Simulation summary

P21/c HfO2(10-1) on Pmc21 ScAlN2(010) [wurtzite (10-10)], fit 2 was studied in r²SCAN+rVV10 with HSE06 band edges, where its valence band step from ScAlN₂ to HfO₂ equals -1.42 eV and its conduction band step from ScAlN₂ to HfO₂ equals 0.0396 eV.